1. tetragonal Li2CdGeTe4 [I-42m, no. 121]: AMSET without the carriers' screening of phonons (r2SCAN's bands fitted to HSE06's, with spin-orbit coupling) p-type Seebeck coefficient S (10¹⁹ cm⁻³, 600 K, AMSET) 370 μV K⁻¹, intrinsic hole–polar-phonon scattering rate at 600 K 115.8 per ps, fraction of hole scattering due to polar phonons in the pure crystal at 600 K 82 %
2. rhombohedral cesium gold antimonide (Cs3Au3Sb2) [R-3m, no. 166], temperature: 600, carriers: holes, doping: 19: AMSET in r2SCAN with spin-orbit coupling p-type Seebeck coefficient S (10¹⁹ cm⁻³, 600 K, AMSET) 491 μV K⁻¹